crystal, case, method, remark, result
amorphous-phase InGaZnO4, "O atom (bonded to 1 Ga and 3 Zn; 3.62 Å from the defect) at interstitial H (charge +1; as a hydroxyl; nearest metals In at 2.4 Å, In at 2.7 Å, Zn at 2.8 Å, Ga at 2.8 Å and In at 2.9 Å)", DFT-r2SCAN, such values missed their lab check; a learned potential made the glass, oxygen-17 quadrupolar coupling C_Q -2.47 MHz; electric-field-gradient (EFG) asymmetry η 0.67
amorphous Si28B24N54C8H10 cell representing SiBCN with 8 at.% H, "reaction Si-N + NH3 → Si-NH2 + H-N of one molecule with one Si-N bond, lowest found in a search over such bonds", r2SCAN+rVV10, this method missed its lab check on reaction energies; the glass is a bond-switching model; this glass's gap and easiest reactions may be those of defects, energy of the product minus that of the free molecule plus the empty glass -1.71 eV
reactant complex of the gas-phase silylation Cu(iPr-amd) + SiH4 → Cu(SiH3) + HiPr-amd, "singlet; HiPr-amd: N,N'-diisopropylacetamidine, iPr-amd: N,N'-diisopropylacetamidinate", PW6B95-D3(BJ)//ωB97X-D3(BJ), not checked against measurements, "H(298 K) − ΣH(free reactants, 298 K) -89.4 kJ/mol"
"w-AlN:In with In at 8.33% of cation sites, located in every other (0001) cation plane", "stress-free, Al44In4N48 cell, single domain", DFT-r2SCAN, not checked against measurements, C11 384 GPa; C12 134 GPa; C13 104 GPa; C33 374 GPa; C44 113 GPa